Within BEEF-vdW, Nb-site Sb in A15 Nb3Si (substitution level 1/24) is found to have a density of states within about 0.4 eV of the Fermi level of 0.849 states/eV per atom. trigonal In7GaP5As3 (space group P3m1, trigonal) was studied in r²SCAN, where its lattice constant a equals 4.182 Å and its lattice constant c equals 27.52 Å. A neutral O vacancy in Sc4InBiO (space group P21/m) (28-atom cell, from the pure elements) was studied in r²SCAN, where its defect formation energy equals 6.19 eV. The (110) facet of tetragonal Y3Ru2Ni (space group P4/mmm, tetragonal) (d_slab = 9.5 Å) was studied in r²SCAN+rVV10, where its work function equals 3.66 eV. trigonal MoVSe3Te (space group P3m1, trigonal) was studied in r²SCAN+rVV10, where its density of states within about 0.4 eV of the Fermi level equals 0.276 states/eV per atom, its spin polarisation near the Fermi level equals 5.02 % and its largest spin moment on one atom equals 1.186 μB. Within r²SCAN, Ni-site Mg in tetragonal PdNiGe (space group P4/nmm, tetragonal) (substitution level 1/8) is found to have a density of states within about 0.4 eV of the Fermi level of 0.369 states/eV per atom. Within HSE, the neutral O self-interstitial in tetragonal BaVO2H (space group P4/mmm, tetragonal) (cell size N_atoms = 30) is found to have a density of states within about 0.4 eV of the Fermi level of 0.003 states/eV per atom, a net spin moment of the cell of 12 μB and a largest spin moment on one atom of 1.580 μB. Within HISS, the (10-10) facet of trigonal Li2ZrF6 (d_slab = 12.9 Å) is found to have an electron affinity of 1.16 eV. Within LDA, tetragonal WCo3Al2 (space group P4/mmm, tetragonal) (remark: doubtful: it includes the strain energy of another functional's geometry) is found to have an energy of formation of -0.46 eV per atom. tetragonal Co2ZrGe2 (space group I4/mmm, tetragonal) was studied in r²SCAN, where its volume equals 14.4 Å³ per atom. Within r²SCAN, tetragonal SrCaIr2Si2 (space group P4mm, tetragonal) is found to have a lattice constant a of 4.096 Å and a lattice constant c of 7.886 Å. orthorhombic BaCaZnAs2 (space group Cmc2_1, orthorhombic) was studied in PET-MAD-S 1.6 (machine-learned potential), where its lowest optical phonon at the zone centre (negative if imaginary) equals 64.53 cm⁻¹. Within GGA-PBEsol, the neutral vanadium vacancy in orthorhombic Na2NiVF7 (space group Imma, orthorhombic) (cell size N_atoms = 44) (remark: not the ground state) is found to have a calculated gap between filled and empty levels of 0.029 eV. Zr-site Mo in tetragonal MnFeZrSi2 (space group I-4m2, tetragonal) (substitution level 1/5) was studied in MACE-MPA-0 (machine-learned potential), where its substitution energy equals 2.33 eV. A 2D sheet of monoclinic Pb2CdO2I2 (space group C2/m, monoclinic) (1L nanosheet) was studied in r²SCAN, where its mean electron mass equals 0.41 electron masses. The (100) surface of RbNaSe (space group P4/nmm) (9.6 Å film) was studied in r²SCAN, where its surface energy equals 0.37 J/m². Within HISS, Cr substituting for Mg in spinel MgV2O4 (space group Fd-3m) (1 in 4) (remark: not the ground state) is found to have a net spin moment of the cell of 20 μB and a largest spin moment on one atom of 3.204 μB. I-site Ge in orthorhombic KIO2F2 (space group Pca2_1, orthorhombic) (substitution level 1/4) was studied in LDA, where its net spin moment of the cell equals 1 μB and its largest spin moment on one atom equals 0.324 μB. A (110)-oriented film of Zr8Sn (thickness ≈ 14 Å, indexed as {100} in the underlying cubic cell, Hf substituted for the outermost Zr) was studied in GGA-PBEsol, where its work function equals 4.17 eV. Within GGA-PBEsol, tetragonal Pd7GaAs2 (space group I4/mmm, tetragonal) is found to have a lowest optical phonon at the zone centre (negative if imaginary) of 72.55 cm⁻¹. RuCoNiCu2Al5 (space group Amm2) was studied in PBEsol+DMFT, where its largest lasting moment of a d shell in the paramagnet equals 0.228 μB, its largest instantaneous moment of a d shell equals 1.348 μB and its mass enhancement of the quasiparticles equals 1.257. Ga-site Ge (site 2 of 3) in orthorhombic Sr2PdZn3Ga4 (space group C222, orthorhombic) (substitution level 1/12) was studied in HSE, where its density of states within about 0.4 eV of the Fermi level equals 0.351 states/eV per atom. The (001) surface of GeTe2 (space group C2/c) (14.4 Å film) was studied in GGA-PBEsol, where its electron affinity equals 5.00 eV. Within HSE, the (100) facet of monoclinic Sr2PtZn (space group P2_1/m, monoclinic) (d_slab = 5.8 Å) is found to have a density of states within about 0.2 eV of the Fermi level of 0.494 states/eV per atom. In-site Sn in cubic Sr3InO (space group Pm-3m, cubic) (substitution level 1/7) was studied in r²SCAN, where its substitution energy equals -1.13 eV. The (10-10) facet of rhombohedral Ti2Pt3Cu3 (space group R32, rhombohedral) (d_slab = 6.1 Å) was studied in GGA-PBEsol, where its surface energy equals 2.08 J/m². A (11-20)-oriented film of Mn2ZnC (around 8 Å in thickness, indices relative to the ordered structure's axes, outermost Mn exchanged for Cu) was studied in HSE, where its density of states within about 0.2 eV of the Fermi level equals 0.262 states/eV per atom, its spin polarisation near the Fermi level equals -2.49 % and its largest spin moment on one atom equals 2.784 μB. Within HSE, the (001) facet of orthorhombic Pt2Cu (space group Pnma, orthorhombic) (d_slab = 8.1 Å) is found to have a work function of 5.25 eV. Within GGA-PBEsol, Y4Co2Ni6SiGe7 (space group I-42m) is found to have a net moment of 0.07 μB per atom. A neutral Te-on-Cd antisite in Mg2Cd2HgTe5 (space group C2) (30-atom cell) was studied in r²SCAN, where its mean outward shift of the defect site's first shell of neighbours equals 0.203 Å and its largest shift of a host atom equals 0.323 Å. Neutral antisite Te on the Se sublattice (site 2 of 2) in a sheet of Mo4S5Se2Te (cell size N_atoms = 36) was studied in SOGGA (remark: doubtful), where its electron affinity equals 3.71 eV. The neutral In vacancy in hexagonal Ca3Mg3In2 (space group P-62m, hexagonal) (24-atom supercell, elemental reference states) was studied in r²SCAN+rVV10 (remark: doubtful: it includes the strain energy of another functional's geometry), where its defect formation energy equals 1.47 eV.